DFT-r2SCAN gives hexagonal ScMnSi (P-62m) a density of 4.30 g/cm³, an energy above the convex hull of competing phases of 8 meV per atom, a cohesive energy (E_coh) of 4.64 eV/atom and a DOS(EF) of 0.56 per eV per atom. When it is measured, the density is 4.44 g/cm³ (Fe2P type, X-ray density, X-ray diffraction). DFT-r2SCAN predicts that cubic Hf32F (Pm-3m) (spin polarization neglected) has a density of 13.21 g/cm³, a cohesive energy (E_coh) of 6.31 eV/atom and a DOS(EF) of 1.101 per eV per atom. DFT-r2SCAN predicts that monoclinic Ca2P2S6 (P2_1/c) has a density of 2.51 g/cm³, an energy above the convex hull of competing phases of -125 meV per atom and a cohesive energy (E_coh) of 4.10 eV/atom. r2SCAN+rVV10 predicts that orthorhombic RbYZnS3 (Cmcm) has a density of 3.69 g/cm³, an energy above the convex hull of competing phases of 8 meV per atom and a cohesive energy (E_coh) of 4.45 eV/atom.